| Compound | Space group | Case | Functional | Remark | Result |
|---|---|---|---|---|---|
| indium nitride | P6_3mc, No. 186 | (0001) extrinsic stacking fault | r²SCAN | - | expansion normal to the fault plane 0.058 Å; electron potential energy discontinuity at the fault, positive if higher on the cation-face side -0.281 eV |
| generalized stacking fault at half of the 1/6[11-2] displacement on (111) in a random fcc Cu0.917Au0.083 alloy | - | without solute segregation | r²SCAN | rough | fault-normal expansion 0.06 Å |